WC predicts that a neutral yttrium monovacancy in YSc2ZrSb2 (I4mm, No. 107) (cell size N_atoms = 30) has a density of states within about 0.4 eV of the Fermi level of 1.135 states/eV per atom.

LDA gives Ba5Ge2Bi (Fmmm, No. 69) a density of states within about 0.4 eV of the Fermi level of 0.478 states/eV per atom.